Computed values

1. Y₄Te₅Se₃ (space group Fmm2, no. 42): PET-MAD-S 1.6 (machine-learned potential) (remark: doubtful: the cell and its end members may not have kept one structure) excess enthalpy over a mechanical mixture of P4/nmm YTe₂ and P4/nmm YSe₂ 38.96 meV atom⁻¹